Simulation summary

clean GaP(110) surface, recoil ejection of P from the surface, P sitting 2.13 Å below the top atom, 4-fold coordinated to substrate Ga, one run after a 11.29 eV kick straight out along the normal, lateral cell area 1.25 nm², 0 K by r²SCAN molecular dynamics -> kinetic energy of the phosphorus atom's motion normal to the surface at 6.54 fs into the trajectory 10.05 eV, kinetic energy of the phosphorus atom's motion normal to the surface at 13.72 fs into the trajectory 7.46 eV, kinetic energy of the phosphorus atom's motion normal to the surface at 21.58 fs into the trajectory 5.60 eV, kinetic energy of the phosphorus atom's motion normal to the surface at 30 fs into the trajectory 4.25 eV, kinetic energy of the phosphorus atom's motion normal to the surface at 41.14 fs into the trajectory 3.11 eV, kinetic energy of the phosphorus atom's motion normal to the surface at 52.16 fs into the trajectory 2.69 eV